DFT results

- Co substituting for Al at the coincidence interface of Al3Sc(111) with N-terminated WC-type TaN(0001), one solute atom per 0.87 nm², matched at 1:4 surface cells, rotated by 0°, TaN strained by -1.6% and -1.6%: RPBE (remark: not checked against measurements; an idealized interface, with no sites tried inside the TaN) segregation energy from a substitutional site in bulk Al3Sc (negative if bound) (most stable site) -0.07 eV
- reaction Rh(MeCp)(chd)* → Rh(MeCp)* + chd* on Rh(111) precovered with 1.3 (MeCp) per nm², 1.57 nm² cell, chd: 1,3-cyclohexadiene: RPBE//rev-vdW-DF2 (remark: the barrier may be too high, as the path starts above the reactants' lowest state; the saddle is mainly another motion than the bond's breaking) energy of the transition state relative to the gas-phase reactant 2.51 eV
- dissociation of adsorbed Ta(CH3O)(NH2) to adsorbed Ta(NH2) and CH3O on N-terminated ε-TaN(10-11): rev-vdW-DF2 (remark: this method puts whole depositions too far uphill) reaction energy (each species adsorbed separately) 0.17 eV
- the fcc Al(111) / B20 CoSi(001) junction, listed from the bottom up, matched at 15:5 surface cells, strained by up to 3%, each crystal's close-packed rows turned from the last one's by 3°: RPBE (remark: the same calculation in r2SCAN missed its lab check; an idealized interface) work of adhesion (between the lower Al and the upper CoSi) 1.89 J/m²
- Ru(10-10) + 1.1 Cl nm⁻² (terrace), etch step *RuCl3 + *Cl → RuCl4(g) (the Ru is an adatom, and takes Cl from the terrace), 0.92 nm² cell: RPBE//r2SCAN+rVV10 (remark: not checked against measurements; its electronic state is in doubt; r2SCAN+rVV10's magnetism here may be an artefact) reaction energy (to the adsorbed products, before desorption) 0.56 eV
- tetragonal TaAl3 (#139), D022 structure, under a constant hydrostatic pressure of 4 GPa, in shear on (001) along [010], other stresses relaxed, stress and strain counted from the hydrostatic state: r²SCAN (remark: past the first instability in r2SCAN) distance between the Ta-Al neighbours that the load stretches most (at 24.5% shear strain) 3.372 Å, distance between the Ta-Al neighbours that the load stretches most (at 28% shear strain) 3.470 Å, distance between the Ta-Al neighbours that the load stretches most (at 30% shear strain) 3.526 Å, distance between the Ta-Al neighbours that the load stretches most (at 31.5% shear strain) 3.570 Å, distance between the Ta-Al neighbours that the load stretches most (at 32.4% shear strain) 3.599 Å, distance between the Ta-Al neighbours that the load stretches most (at 33.2% shear strain) 3.634 Å
- initially clean monoclinic WO3(001) with 3.7 × 10¹⁴ O atoms per cm² replaced, each by 2 Br atoms, 1.08 nm² cell: r2SCAN+rVV10 highest occupied level of the slab's upper half (relative to vacuum) -7.26 eV, lowest unoccupied level of the slab's upper half (relative to vacuum) -6.21 eV
- amorphous HfO2 with 6.7 OH per nm², band of the antisymmetric C-H stretch of CH3 bonded to Si (6 modes per cell) at the reacting site after the step O-H* + SiMe3(NMe2) → O-SiMe3* + HNMe2, 1.2 nm² cell: r2SCAN+rVV10 (remark: such values missed their lab check in r2SCAN+rVV10; one small patch, and a learned potential made the glass; the product may have lower forms) harmonic wavenumber (intensity-weighted mean) 3083 cm-1, anharmonic wavenumber (Morse estimate) 2955 cm-1, harmonic wavenumber with D in place of H 2279 cm-1